First-principles data

| Formula | Space group | Functional | Remark | Result |
|---|---|---|---|---|
| Pb2CdO2Cl2 | C2/m | r2SCAN+rVV10 | - | hull distance 0.0 meV/atom; cohesive energy 3.70 eV/atom; density 6.99 g/cc; energy of formation including the spin-orbit interaction -1.357 eV/atom |
| rhombohedral ScInSeS | No. 160 | r2SCAN | signs depend on the cell's orientation | electro-optic coefficient r33 22.6 pm/V; electro-optic coefficient r22 -5.58 pm/V; electro-optic coefficient r13 2.29 pm/V; electro-optic coefficient r51 -1.20 pm/V |